DFT results

Q: What does r2SCAN molecular dynamics give for one impact of a neutral 25 eV He atom on restructured variant of non-crystalline Si3N4 carrying both NH and F (normal incidence, b(H) = 1.77 Å and b(N) = 1.30 Å, with H 0.7 Å above the top and N at it, Ts = 0 K, depth counted from the highest atom of the host, positive below) (remark: one trajectory, not a mean; a learned potential made the glass)?
A: The distance from the projectile to its nearest atom (at 11.9 fs) is 1.05 Å, the distance from the projectile to its nearest atom (at 13.1 fs) is 1.12 Å, the distance from the projectile to its nearest atom (at 27.5 fs) is 1.19 Å, the distance from the projectile to its nearest atom (at 42.1 fs) is 1.76 Å, the distance from the projectile to its nearest atom (at 55 fs) is 2.15 Å and the distance from the projectile to its nearest atom (at 70.4 fs) is 2.79 Å.